{"compound": "amorphous mixed oxide of indium, gallium and zinc in the atomic proportions 2:1:3", "system": "Zn atom (neighbours O at 1.86, 2.00, 2.05 and 2.06 Å; nearest metal Zn at 2.92 Å), pristine, quenched model 6", "method": "HSE06 ΔSCF on r2SCAN geometries", "remark": "not checked against measurements; a learned potential made the glass", "Zn 2p core-level binding energy shift relative to the Zn average in the defect-free film [eV]": 0.33}
{"compound": "amorphous In-Ga-Zn oxide (In:Ga:Zn = 3:1:2)", "system": "Zn atom (neighbours O at 2.01, 2.08, 2.11, 2.13, 2.18 and 2.43 Å; nearest metal Ga at 2.77 Å; 3.75 Å from the defect) at an O vacancy (charge +2; the missing O was bonded to 3 In; nearest metals In at 2.5 Å, In at 2.6 Å, In at 3.0 Å, Zn at 3.2 Å and Zn at 3.4 Å)", "method": "HSE06 ΔSCF on r2SCAN geometries", "remark": "not checked against measurements; a learned potential made the glass; without the cell's charged background, about 0.2 eV higher per unit of positive charge", "Zn 2p core-level binding energy shift relative to the Zn average in the defect-free film [eV]": -0.15}
{"compound": "a-In-Zn-O (cation ratio In:Zn = 1:2)", "system": "Zn atom (neighbours O at 1.98, 2.00 and 2.02 Å; H at 1.62 Å; nearest metal Zn at 2.80 Å; 1.62 Å from the defect) at an O vacancy holding two H (charge 0; as two H on metals; the missing O was bonded to 1 In and 3 Zn; nearest metals Zn at 1.8 Å, In at 1.8 Å, Zn at 2.2 Å, Zn at 2.7 Å and In at 3.2 Å)", "method": "HSE06 ΔSCF on r2SCAN geometries", "remark": "not checked against measurements; a learned potential made the glass", "Zn 2p core-level binding energy shift relative to the Zn average in the defect-free film [eV]": 0.10}
{"compound": "amorphous Ga-Zn oxide (Ga:Zn = 1:5)", "system": "Zn atom (neighbours O at 1.93, 2.08 and 2.09 Å; H at 1.63 and 2.19 Å; nearest metal Zn at 2.72 Å; 1.63 Å from the defect) at an O vacancy holding two H (charge 0; as two H on metals; the missing O was bonded to 4 Zn; nearest metals Zn at 2.0 Å, Zn at 2.1 Å, Zn at 2.4 Å, Zn at 2.8 Å and Zn at 2.9 Å)", "method": "r2SCAN ΔSCF", "remark": "not checked against measurements; a learned potential made the glass; includes a lasting rearrangement of the glass", "Zn 2p core-level binding energy shift relative to the Zn average in the defect-free film [eV]": 0.60}
{"compound": "a-Ga-Zn-O (cation ratio Ga:Zn = 1:2)", "system": "Zn atom (with a share of the trapped electrons; neighbours O at 2.01, 2.14 and 2.19 Å; nearest metal Zn at 2.46 Å; 1.97 Å from the defect) at an O vacancy (charge 0; the missing O was bonded to 4 Zn; nearest metals Zn at 1.7 Å, Zn at 1.8 Å, Zn at 2.0 Å, Zn at 3.1 Å and Zn at 3.3 Å)", "method": "HSE06 ΔSCF on r2SCAN geometries", "remark": "not checked against measurements; a learned potential made the glass", "Zn 2p core-level binding energy shift relative to the Zn average in the defect-free film [eV]": -0.20}
{"compound": "amorphous mixed oxide of indium, gallium and zinc in the atomic proportions 1:1:4", "system": "Zn atom (neighbours O at 1.94, 2.00, 2.09 and 2.20 Å; H at 1.81 Å; nearest metal Zn at 2.82 Å; 1.81 Å from the defect) at interstitial H (charge -1; as H on metal; nearest metals Zn at 1.8 Å, Ga at 1.8 Å, Zn at 2.2 Å, Zn at 2.5 Å and Zn at 2.7 Å)", "method": "r2SCAN ΔSCF", "remark": "not checked against measurements; a learned potential made the glass; usually not the lowest form at this charge; without the cell's charged background, about 0.2 eV higher per unit of positive charge", "Zn 2p core-level binding energy shift relative to the Zn average in the defect-free film [eV]": 0.10}
{"compound": "a-In-Zn-O (cation ratio In:Zn = 1:5)", "system": "nearest metal to an H on metal at an O vacancy holding one H (charge +1)", "method": "HSE06 ΔSCF on r2SCAN geometries", "remark": "not checked against measurements; a learned potential made the glass; without the cell's charged background, about 0.2 eV higher per unit of positive charge; some sites include a lasting rearrangement of the glass", "site-averaged Zn 2p CLS (18 Zn sites, site BE minus mean Zn BE in the defect-free film) [eV]": 0.31, "lowest Zn 2p binding energy shift among 18 Zn sites with respect to the Zn average in the defect-free film [eV]": -0.08, "highest Zn 2p core-level shift among 18 Zn sites, relative to the mean Zn 2p binding energy of the defect-free film [eV]": 0.72}
{"compound": "amorphous In-Ga-Zn oxide (In:Ga:Zn = 3:1:1)", "system": "metal atom (of those within 4 Å) whose 1s level changes most at interstitial H (charge +1)", "method": "r2SCAN ΔSCF", "remark": "not checked against measurements; a learned potential made the glass; without the cell's charged background, about 0.2 eV higher per unit of positive charge; some sites include a lasting rearrangement of the glass", "site-averaged Zn 2p CLS (6 Zn sites, site BE minus mean Zn BE in the defect-free film) [eV]": 0.34, "lowest Zn 2p binding energy shift among 6 Zn sites with respect to the Zn average in the defect-free film [eV]": 0.24, "highest Zn 2p core-level shift among 6 Zn sites, relative to the mean Zn 2p binding energy of the defect-free film [eV]": 0.49}
{"compound": "non-crystalline SiO₂ layer over a non-crystalline InGaZnO₄ underlayer", "system": "Zn atom (bonded to 1 N at 1.91 Å and 3 O at 1.92 to 2.08 Å; bonded to the added N; 0.5 Å into the amorphous InGaZnO4 from the interface) at an O vacancy with added N (charge +1; 0.3 Å into the amorphous InGaZnO4 from the interface) in a stack", "method": "r2SCAN ΔSCF on HSE06 geometries", "remark": "atoms' shifts narrowly missed their lab check; one small model of the interface; includes a wider rearrangement of the stack", "Zn 2p core-level shift with respect to the mean binding energy in the interior of a-InGaZnO₄ without the defect [eV]": 0.30}
{"compound": "amorphous mixed oxide of indium, gallium and zinc in the atomic proportions 1:3:6", "system": "Zn atom (neighbours O at 1.85, 1.90 and 1.94 Å; nearest metal Ga at 2.98 Å; 2.41 Å from the defect) at an O vacancy (charge +2; the missing O was bonded to 2 Ga and 1 Zn; nearest metals Ga at 1.6 Å, Ga at 2.0 Å, Zn at 2.4 Å, Ga at 3.3 Å and Zn at 3.3 Å)", "method": "LAK ΔSCF on r2SCAN geometries", "remark": "not checked against measurements; a learned potential made the glass; includes a lasting rearrangement of the glass; without the cell's charged background, about 0.2 eV higher per unit of positive charge", "Zn 2p core-level binding energy shift relative to the Zn average in the defect-free film [eV]": 1.17}
{"compound": "amorphous In-Ga-Zn oxide (In:Ga:Zn = 1:2:1)", "system": "Zn atom (with a share of the trapped electrons; neighbours O at 2.00, 2.06 and 2.16 Å; nearest metal Zn at 2.53 Å; 6.23 Å from the defect) at interstitial H (charge -1; as a hydroxyl; nearest metals Ga at 2.5 Å, In at 2.7 Å, In at 3.0 Å, Ga at 3.1 Å and Zn at 3.1 Å)", "method": "LAK ΔSCF on r2SCAN geometries", "remark": "not checked against measurements; a learned potential made the glass; it may ionize in a larger cell; metals trap two of the electrons, and in HSE06 such forms are almost never as stable as charge +1; without the cell's charged background, about 0.2 eV higher per unit of positive charge", "Zn 2p core-level binding energy shift relative to the Zn average in the defect-free film [eV]": -0.49}
{"compound": "amorphous mixed oxide of indium, gallium and zinc in the atomic proportions 5:1:6", "system": "Zn atom (neighbours O at 1.88, 1.88 and 1.90 Å; nearest metal Zn at 2.63 Å; 2.14 Å from the defect) at an O vacancy (charge +2; the missing O was bonded to 2 In and 2 Zn; nearest metals Zn at 2.1 Å, In at 2.2 Å, In at 2.6 Å, Zn at 2.8 Å and Zn at 3.1 Å)", "method": "HSE06 ΔSCF on r2SCAN geometries", "remark": "not checked against measurements; a learned potential made the glass; without the cell's charged background, about 0.2 eV higher per unit of positive charge", "Zn 2p core-level binding energy shift relative to the Zn average in the defect-free film [eV]": 0.94}